When Ag4Hg2Ge2PS7 (space group Imm2) (close pair) is calculated with DFT (r2SCAN), the pair interaction energy E_int (negative values indicate attraction) is 0.119 eV.

When monoclinic GaAl11Cu6Ir6 (space group Cm, #8) (two widely spaced dopants) is calculated with r2SCAN+D3(BJ)-ATM (remark: doubtful: the cells may differ in a second way, such as a distortion that only some of them made, so their differences needn't come from the stated change), the pair interaction energy E_int (negative values indicate attraction) is 0.008 eV.

We ran PET-OMat-S (machine-learned potential) on trigonal Co6Ta3AsP5 (space group P31m, #157) (intermediate pair) and found that its pair interaction energy E_int (negative values indicate attraction) is -0.070 eV.

We ran PET-OMat-S+D3(BJ) (machine-learned potential) on monoclinic Al9Ga6As2P10Sb3 (space group C2, #5) (intermediate pair) and found that its pair interaction energy E_int (negative values indicate attraction) is 0.044 eV.

When orthorhombic Pd16Ta2Ti9 (space group Fmm2, #42) (two widely spaced dopants) is calculated with hybrid DFT (HSE06) (remark: doubtful: it includes the strain energy of another functional's geometry), the pair interaction energy E_int (negative values indicate attraction) is 0.056 eV.

We ran DFT (PBEsol) on Sc4Cu4PO7 (space group P-6m2) (middle pair) (remark: doubtful) and found that its pair interaction energy E_int (negative values indicate attraction) is 2.631 eV.

We ran SevenNet-0 (machine-learned potential) on monoclinic PtPd8Te6 (space group Cm, #8) (small pair separation) and found that its pair interaction energy E_int (negative values indicate attraction) is 0.004 eV.

We ran r2SCAN+D3(BJ) on rhombohedral Al7Cd2GeAs8S2 (space group R3m, #160) (intermediate pair) (remark: doubtful: a label or description may not fit the structure that was computed) and found that its pair interaction energy E_int (negative values indicate attraction) is 0.021 eV.